crystal	space group	theory	calculated minimum vertical gap between the valence and conduction bands [eV]
BaCaSn	Pnma	HSE06	0.67